Computed values

We ran harmonic transition-state theory on RPBE//rev-vdW-DF2 on the step in which adsorbed CH3 and adsorbed O react to give adsorbed CH2 and adsorbed OH on Ru(0001) and found that its log10(kf/s⁻¹) at 200 °C, per site at unit coverages is -1.9, its log10(kf/s⁻¹) at 300 °C, per site at unit coverages is 0.7, its log10(kf/s⁻¹) at 400 °C, per site at unit coverages is 2.6 and its log₁₀(k_−1/s⁻¹), reverse step, per site with θ = 1 for each reacting adsorbate, T = 300 °C is 5.0. We ran harmonic transition-state theory on RPBE//rev-vdW-DF2 on the reaction CH2CHCC* → CHCHCC* + H* on Al/Rh-terminated RhAl(110) and found that its log10 kf(200 °C) in s⁻¹ is 5.4, its log10 kf(300 °C) in s⁻¹ is 6.6, its log10 kf(400 °C) in s⁻¹ is 7.4 and its log₁₀(k_−1/s⁻¹), reverse step, per site with θ = 1 for each reacting adsorbate, T = 300 °C is 8.0. When SiHF* dissociation to SiH* + F* at the (211) surface of iridium is calculated with harmonic transition-state theory on r2SCAN+rVV10//rev-vdW-DF2 (remark: the same calculation in rev-vdW-DF2 missed its lab check on barriers), the log10 kf(200 °C) in s⁻¹ is 2.2, the log10 kf(300 °C) in s⁻¹ is 4.0, the log10 kf(400 °C) in s⁻¹ is 5.3 and the log₁₀(k_−1/s⁻¹), reverse step, per site with θ = 1 for each reacting adsorbate, T = 300 °C is 1.7. We ran harmonic transition-state theory on RPBE//rev-vdW-DF2 on MoI_ads → Mo_ads + I_ads on tetragonal-phase MoSi2(112), Si-terminated and found that its log10 kf(200 °C) in s⁻¹ is 3.7, its log10 kf(300 °C) in s⁻¹ is 5.2, its log10 kf(400 °C) in s⁻¹ is 6.2 and its log₁₀(k_−1/s⁻¹), reverse step, per site with θ = 1 for each reacting adsorbate, T = 300 °C is 11.5. When OC(O)CC(O)CF2O* dissociation to OC(O)CC(O)CFO* + F* at the (111) surface of copper is calculated with harmonic transition-state theory on RPBE//rev-vdW-DF2, the log10 kf(200 °C) in s⁻¹ is 11.0, the log10 kf(300 °C) in s⁻¹ is 11.3, the log10 kf(400 °C) in s⁻¹ is 11.5 and the log₁₀(k_−1/s⁻¹), reverse step, per site with θ = 1 for each reacting adsorbate, T = 300 °C is 0.6. When the reaction SiH2OCH(CH2N(CH3)2)(CH3)* → SiHOCH(CH2N(CH3)2)(CH3)* + H* on Ni/Si-terminated NiSi(010) (axes b < a < c) is calculated with harmonic transition-state theory on optB88-vdW//rev-vdW-DF2 (remark: the same calculation in rev-vdW-DF2 missed its lab check on barriers; further bonds break past the saddle), the log10 kf(200 °C) in s⁻¹ is 10.7, the log10 kf(300 °C) in s⁻¹ is 11.2, the log10 kf(400 °C) in s⁻¹ is 11.6 and the log₁₀(k_−1/s⁻¹), reverse step, per site with θ = 1 for each reacting adsorbate, T = 300 °C is 6.4. When the reaction Mo(OH)* + H* → Mo* + H2O* on Mo(110) is calculated with harmonic transition-state theory on rev-vdW-DF2 (remark: this method missed its lab check on barriers; the saddle is only one stage's, and another may be higher; DFT didn't follow the whole path), the log10(kf/s⁻¹) at 200 °C, per site at unit coverages is -1.1, the log10(kf/s⁻¹) at 300 °C, per site at unit coverages is 1.5, the log10(kf/s⁻¹) at 400 °C, per site at unit coverages is 3.3 and the log₁₀(k_−1/s⁻¹), reverse step, per site with θ = 1 for each reacting adsorbate, T = 300 °C is 10.5. When the reaction of adsorbed cyclo[C(CHCH)CHCHCHCH] with adsorbed O to adsorbed cyclo[C(CHC)CHCHCHCH] and OH on Rh(111) is calculated with harmonic transition-state theory on optB88-vdW//rev-vdW-DF2 (remark: the same calculation in rev-vdW-DF2 missed its lab check on barriers), the log10(kf/s⁻¹) at 200 °C, per site at unit coverages is 0.1, the log10(kf/s⁻¹) at 300 °C, per site at unit coverages is 2.5, the log10(kf/s⁻¹) at 400 °C, per site at unit coverages is 4.1 and the log₁₀(k_−1/s⁻¹), reverse step, per site with θ = 1 for each reacting adsorbate, T = 300 °C is 4.6. When the elementary step CH3CCH2* + * → CH3CCH* + H* on Al3Ti(110) with Al termination is calculated with harmonic transition-state theory on RPBE//rev-vdW-DF2, the log10 kf(200 °C) in s⁻¹ is 7.0, the log10 kf(300 °C) in s⁻¹ is 8.0, the log10 kf(400 °C) in s⁻¹ is 8.7 and the log₁₀(k_−1/s⁻¹), reverse step, per site with θ = 1 for each reacting adsorbate, T = 300 °C is 9.7. We ran harmonic transition-state theory on r2SCAN+rVV10//rev-vdW-DF2 on the reaction Al(CH3)Cl* → Al(CH3)* + Cl* on W(110) (remark: the same calculation in rev-vdW-DF2 missed its lab check on barriers; a bond is so stretched that an adsorbate may be little more than its pieces) and found that its log10 kf(200 °C) in s⁻¹ is 12.0, its log10 kf(300 °C) in s⁻¹ is 12.1 and its log10 kf(400 °C) in s⁻¹ is 12.2. When the surface reaction CH2NH2* → CH2NH* + H* on the Ni-terminated δ-Ni2Si(100) surface (axes b < a < c) is calculated with harmonic transition-state theory on RPBE//rev-vdW-DF2, the log10 kf(200 °C) in s⁻¹ is 4.7, the log10 kf(300 °C) in s⁻¹ is 6.4, the log10 kf(400 °C) in s⁻¹ is 7.5 and the log₁₀(k_−1/s⁻¹), reverse step, per site with θ = 1 for each reacting adsorbate, T = 300 °C is 7.0. When the reaction Co(CO)2* → Co(CO)* + CO* on Al/Co-terminated CoAl(110) is calculated with harmonic transition-state theory on optB88-vdW//rev-vdW-DF2 (remark: the same calculation in rev-vdW-DF2 missed its lab check on barriers), the log10 kf(200 °C) in s⁻¹ is 7.2, the log10 kf(300 °C) in s⁻¹ is 8.2, the log10 kf(400 °C) in s⁻¹ is 8.9 and the log₁₀(k_−1/s⁻¹), reverse step, per site with θ = 1 for each reacting adsorbate, T = 300 °C is 7.9. We ran harmonic transition-state theory on RPBE//rev-vdW-DF2 on the carbon-depositing step CCHCHCHC* → CHCHCHC* + C* on silicon-terminated Mo3Si(110) (remark: the barrier may be too low, as DFT didn't follow the whole path) and found that its log10 kf(200 °C) in s⁻¹ is -2.2, its log10 kf(300 °C) in s⁻¹ is 0.5, its log10 kf(400 °C) in s⁻¹ is 2.4 and its log₁₀(k_−1/s⁻¹), reverse step, per site with θ = 1 for each reacting adsorbate, T = 300 °C is 8.4. When the reaction of NH3* with Cl* to form NH2* and HCl* on Si-terminated C49-TiSi2(021) (cell with a < c < b) is calculated with harmonic transition-state theory on rev-vdW-DF2 (remark: this method missed its lab check on barriers), the log10(kf/s⁻¹) at 200 °C, per site at unit coverages is 3.2, the log10(kf/s⁻¹) at 300 °C, per site at unit coverages is 5.0, the log10(kf/s⁻¹) at 400 °C, per site at unit coverages is 6.2 and the log₁₀(k_−1/s⁻¹), reverse step, per site with θ = 1 for each reacting adsorbate, T = 300 °C is 8.2. When splitting of adsorbed cyclo[CH(SiCl)CHCHCHCH] into adsorbed Cp and adsorbed SiCl on the Si-terminated (111) facet of CoSi2 is calculated with harmonic transition-state theory on optB88-vdW//rev-vdW-DF2 (remark: the same calculation in rev-vdW-DF2 missed its lab check on barriers), the log10 kf(200 °C) in s⁻¹ is 3.0, the log10 kf(300 °C) in s⁻¹ is 4.9, the log10 kf(400 °C) in s⁻¹ is 6.2 and the log₁₀(k_−1/s⁻¹), reverse step, per site with θ = 1 for each reacting adsorbate, T = 300 °C is 6.0. When SiCl + H → HCl + Si (all species adsorbed on Si-terminated PtSi(011), cell axes b < a < c) is calculated with harmonic transition-state theory on RPBE//rev-vdW-DF2, the log10(kf/s⁻¹) at 200 °C, per site at unit coverages is -6.1, the log10(kf/s⁻¹) at 300 °C, per site at unit coverages is -2.7, the log10(kf/s⁻¹) at 400 °C, per site at unit coverages is -0.3 and the log₁₀(k_−1/s⁻¹), reverse step, per site with θ = 1 for each reacting adsorbate, T = 300 °C is 9.6.